Computed values

Task: estimate the ωB97M-V//r2SCAN+rVV10 result for the reaction O-BCl2* + NH3 → O-BCl(NH2)* + HCl (co-reactant's ligand exchange; following O-H* + BCl3 → O-BCl2* + HCl; the grafted B is bonded to one O of the surface) on α-cristobalite SiO<sub>2</sub>(101) with 4.9 Q3 silanols (single Si-OH) per nm² (1.63 nm² surface cell) (remark: not checked against measurements).
Answer: adsorption energy prior to reaction, negative for binding -1.52 eV and reaction energy from separated reactants to separated products, best site found -0.48 eV